{"formula": "In2CO", "sg": "P-4m2", "xc": "DFT (PBEsol)", "remark": "without LO-TO splitting", "highest Γ-point phonon frequency [cm-1]": 607}